compound, system, method, Hf-S bond length of the newly formed bond in the product [Å]
low-cristobalite SiO2(101) with 4.9 single silanol groups per square nanometre, "reaction O-Hf(C5H5)(NMe2)2* + H2S → O-Hf(C5H5)(NMe2)(SH)* + HNMe2 (co-reactant's ligand exchange; following O-H* + HfCp(NMe2)3 → O-Hf(C5H5)(NMe2)2* + HNMe2; the grafted Hf is bonded to one O of the surface), 1.63 nm² surface cell", r2SCAN+rVV10, 2.45